Calculations on Li substituting for Nb in NbIr (P4/mmm) (1 in 16) with r2SCAN meta-GGA yield a density of states within about 0.4 eV of the Fermi level of 0.784 states/eV per atom. Calculations on a (010) slab of CoCrP (Pnma) (5.2 Å thick) with GGA-PBEsol yield a mean distance to the nearest neighbour of 2.214 Å, a distance between the film's outermost nuclei of 3.603 Å and a shortest distance between two atoms of 2.117 Å. With HSE06 hybrid DFT, we obtain for the neutral Mo self-interstitial (Mo_i) in Mo2Te8VW (P-6m2) (36-atom simulation cell) a calculated gap between filled and empty levels of 0.000 eV. With DFT-LDA, we obtain for CdCsF5KRb (Imm2) a volume of 18.2 Å³ per atom. With HSE06 hybrid DFT, we obtain for a Zr atom occupying an Al lattice site (Zr_Al) (6-fold site) in δ-Al3Pd2 (doped with 11.1% zirconium) a density of states within about 0.4 eV of the Fermi level of 0.268 states/eV per atom. Calculations on the (110) surface of CrPd8 (I4/mmm) (11.6 Å film) with SOGGA (remark: not the ground state) yield a net moment of 0.27 μB per atom. Calculations on an O atom occupying a F lattice site (O_F) in potassium hexafluorophosphate (R-3) (doped with 16.7% oxygen) with r2SCAN+rVV10 yield a net spin moment of the cell of 1 μB and a largest spin moment on one atom of 0.746 μB. With DFT-LDA, we obtain for a (010) slab of Br3CsPd (C2/m) (21.4 Å thick) an ionization potential of 6.21 eV.